Simulation summary

compound & system & functional & remark & result \\
\hline
(0001)-oriented wurtzite Al$_{0.67}$Sc$_{0.33}$N between short-circuited titanium-terminated TiN(111) electrodes & 8 cation planes thick, ordered alloy with zigzag chains of the rarer cation, rock-salt TiN strained to fit the film, abrupt single-domain model, with 1/3 N removed and 1/3 O added for each outermost cation at its top interface, at the top electrode & LDA on r²SCAN+rVV10 geometries & the same calculation in r2SCAN+rVV10 missed its lab check; the electrode is strained by up to 5.6%; a band edge may be pinned at the Fermi level; includes any change in the interface's bonding & change in electron Schottky barrier height on polarization reversal (P away from minus toward the electrode) -0.38 eV \\
short-circuited Ru(0001)/HfO$_{2}$(111)/Ru(0001) capacitor with a polar Pca2_1 film & 6 cation planes thick, hcp Ru strained to fit the film, abrupt single-domain model, polarization counted from cubic fluorite, with 1/2 O removed and 1/2 F added for each outermost cation at its top interface, at the bottom electrode & r²SCAN+rVV10 & this method missed its lab check; includes any change in the interface's bonding & change in electron Schottky barrier height on polarization reversal (P away from minus toward the electrode) -0.27 eV; λ$_{eff}$ -0.034 Å \\